- atomic H adsorbed on Si-terminated Mo3Si(110) precovered with 3.0 CO per nm², 1.35 nm² cell: rev-vdW-DF2 shortest bond from adsorbate H to surface Mo 1.92 Å